DFT results

| compound | space group | functional | reflectivity (450 nm) [%] | reflectivity (550 nm) [%] | reflectivity (633 nm) [%] | reflectivity (650 nm) [%] |
|---|---|---|---|---|---|---|
| trigonal BaLaPt2Sb2 | P-3m1 | r2SCAN+rVV10 | 29 | 35 | 42 | 42 |
| rhombohedral Ti2Rh3In2 | R-3m | r2SCAN | 50 | 48 | 48 | 48 |
| orthorhombic RuRh2Pt2 | Immm | r2SCAN | 77 | 80 | 81 | 81 |
| monoclinic Mg2AgAu3 | C2/m | r2SCAN | 66 | 70 | 76 | 76 |
| tetragonal CaY2Ag | P4mm | r2SCAN | 51 | 54 | 54 | 55 |
| Ca2Au7Ge | P-4m2 | r2SCAN | 43 | 53 | 66 | 67 |
| orthorhombic Er2AlSi2 | Immm | r2SCAN | 49 | 50 | 51 | 52 |
| orthorhombic CaAg5Zn2 | Immm | r2SCAN | 78 | 83 | 85 | 85 |
| trigonal ScZrPt2Zn2 | P-3m1 | r2SCAN | 51 | 44 | 48 | 50 |
| cubic NiInSn | F-43m | r2SCAN | 64 | 63 | 48 | 46 |
| trigonal Mg3Ni4In2 | P-3m1 | r2SCAN | 43 | 40 | 46 | 49 |
| tetragonal BaInGa | P4/nmm | r2SCAN | 58 | 65 | 63 | 63 |
| CaMgAuIn | Cmc21 | r2SCAN | 60 | 56 | 53 | 53 |
| tetragonal Y3Pd12In | P4/mmm | r2SCAN | 56 | 52 | 49 | 48 |
| CrB-type YGe | - | r2SCAN | 44 | 41 | 39 | 39 |
| tetragonal Sr2Ag2Sn | P4/mbm | r2SCAN | 48 | 51 | 59 | 59 |
| rhombohedral Pt3Se2 | R32 | r2SCAN | 51 | 53 | 59 | 59 |
| monoclinic Ta2NiSe4S2 | C2/m | r2SCAN+rVV10 | 35 | 34 | 35 | 34 |
| hexagonal Hf3Rh2CuAl3 | P-62m | r2SCAN | 54 | 55 | 56 | 58 |
| tetragonal Ru2VGa | P4/mmm | r2SCAN | 63 | 60 | 58 | 57 |
| CaLaRu2Ge2 | P4mm | r2SCAN | 43 | 47 | 53 | 53 |
| rhombohedral In2Mo15Se19 | R-3c | r2SCAN | 40 | 41 | 39 | 39 |
| hexagonal Ru3Rh | P-6m2 | r2SCAN | 74 | 73 | 70 | 69 |
| tetragonal V3Ge | P4/mmm | r2SCAN | 55 | 59 | 59 | 59 |
| SrNi6Ge4 | P-6m2 | r2SCAN | 44 | 53 | 56 | 56 |
| hexagonal LaYRh4In2 | P-6m2 | r2SCAN | 55 | 59 | 60 | 60 |
| orthorhombic Zr3IrN | Cmcm | r2SCAN | 45 | 52 | 54 | 54 |
| tetragonal WPd5Au4 | P4/mmm | r2SCAN | 55 | 59 | 65 | 66 |
| La7Bi | Fm-3m | r2SCAN | 60 | 70 | 69 | 69 |
| hexagonal Pd2Sn | P6_3/mmc | r2SCAN | 44 | 46 | 59 | 61 |
| rhombohedral Ti2Cr3Fe | R-3m | r2SCAN | 59 | 62 | 63 | 63 |
| Y2Sc3Pd4Si6 | Immm | r2SCAN | 47 | 48 | 48 | 48 |